First-principles data

According to transition-state theory on optB88-vdW//r2SCAN+rVV10, iodoethane adsorbed on clean (111) surface of copper (0.88 nm² surface unit cell) (remark: not checked against measurements) has a Arrhenius activation energy of molecular desorption (250 °C) of 0.61 eV, a log10 of the rate constant of molecular desorption in s⁻¹ (150 °C) of 8.7, a log10 of the rate constant of molecular desorption in s⁻¹ (250 °C) of 10.1, a log10 of the rate constant of molecular desorption in s⁻¹ (350 °C) of 11.1 and a log10 of the rate constant of molecular desorption in s⁻¹ (450 °C) of 11.7.
According to transition-state theory on r2SCAN+rVV10, TiBr4 adsorbed on amorphous SiO2 with 4.1 OH per nm² (1.45 nm² cell) (remark: not checked against measurements; one patch of a glass that a learned potential made; the reference surface relaxed to a lower form; the slab has a lower form) has a Arrhenius activation energy of molecular desorption (250 °C) of 0.66 eV, a log10 of the prefactor of molecular desorption in s⁻¹ (250 °C) of 17.4, a log10 of the rate constant of molecular desorption in s⁻¹ (150 °C) of 9.6, a log10 of the rate constant of molecular desorption in s⁻¹ (250 °C) of 11.1, a log10 of the rate constant of molecular desorption in s⁻¹ (350 °C) of 12.1 and a log10 of the rate constant of molecular desorption in s⁻¹ (450 °C) of 12.8.